Calculated properties

gaseous SbEtCl2, name: dichloro(ethyl)antimony; G0W0@ωB97X-D3(BJ)//ωB97X-D3(BJ) (remark: not checked against measurements); binding energy of occupied level 14 (counted from the highest, with levels of like energy grouped): 24.6 eV; binding energy of occupied level 15 (counted from the highest, with levels of like energy grouped): 25.4 eV
amorphous In-Ga-Zn-O (In:Ga:Zn = 1:1:4), O atom (bonded to 1 Ga and 2 Zn; 3.66 Å from the defect) at interstitial H (charge -1; as a hydroxyl; nearest metals Zn at 2.5 Å, Zn at 2.5 Å, In at 2.7 Å, Zn at 2.7 Å and Zn at 2.8 Å); LAK on r2SCAN geometries (remark: such values missed their lab check; a learned potential made the glass; metals trap two of the electrons, and in HSE06 such forms are almost never as stable as charge +1; includes a lasting rearrangement of the glass); quadrupole coupling C_Q of ¹⁷O: 3.57 MHz
polar orthorhombic (Pca21) Hf0.75Zr0.25O2 with Gd on 12.5% of the cation sites and compensating vacancies on 3.12% of the O sites, σ = 0, one Hf21Zr7Gd4O62 SQS supercell, coherent polarization reversal with polar/spacer layer exchange; r²SCAN (remark: not checked against measurements); switching barrier: 46.9 meV per formula unit; energy of the reversed state relative to the start, with the dopants left in place: 44.3 meV per formula unit; spontaneous polarization (half the charge switched along c): 39.9 μC/cm²
ZnTe (zinc telluride), As on the Zn site (As_Zn), charge +1, defect conc. 1E20 cm-3, w/o free-carrier scattering; PBEsol (partly with r2SCAN force constants) + T-matrix and Boltzmann transport (remark: the same calculation in r2SCAN missed its lab check on dopants that give free carriers; the defect's scattering is probably a little low; from a small supercell, whose images affect the defect strongly); mean phonon-defect scattering rate from the force-constant change alone (0.5 THz): 0.65 ns⁻¹; mean phonon-defect scattering rate from the force-constant change alone (1 THz): 37 ns⁻¹; mean phonon-defect scattering rate from the force-constant change alone (1.5 THz): 47 ns⁻¹; mean phonon-defect scattering rate from the force-constant change alone (2 THz): 29 ns⁻¹
θ-aluminum oxide, vacancy–H defect pair (V_Al–H_i), charge 0, spin 1, on the Al site with 4 O at a mean 1.77 Å, about C1 symmetry, nucleus: O with 3 Al at 1.80 to 1.94 Å, 3.05 Å from the atom with the most spin; r2SCAN on HSE06 geometries; quadrupole coupling eQVzz/h of ¹⁷O: -6.39 MHz; net spin on the atom (in its Voronoi cell): 0.476 electrons
wz-AlN:Zn,Zr with 16.7% Zn and 16.7% Zr as percentages of all cation sites, uniform switching path through layered-hexagonal, (0001) film, ε_biax = -3%, one quasirandom Al32Zn8Zr8N48 cell; r²SCAN (remark: the same calculation in r2SCAN+rVV10 missed its lab check; real films switch at far lower fields); intrinsic coercive field from the path's steepest slope (forward): 44.0 MV/cm; intrinsic coercive field from the path's steepest slope (backward): 43.0 MV/cm
IrAl in Pm-3m, Zn migration by the vacancy mechanism, on Al's site, paired with a vacancy of Al; r²SCAN (remark: not checked against measurements; the ideal crystal is unstable in this method; an upper bound; activation energies built on it missed their lab check); migration barrier (in all three dimensions): 2.46 eV; top of the highest hop in which the guest moves (above the lowest guest-vacancy pair): 1.98 eV
amorphous In-Zn oxide (In:Zn = 1:5), O atom (bonded to 2 In and 2 Zn at 1.95 to 2.49 Å), defect-free, quenched sample 6; r2SCAN with semicore states (remark: such values missed their lab check; a learned potential made the glass; the sign means little, as η is near 1); quadrupole coupling C_Q of ¹⁷O: 1.90 MHz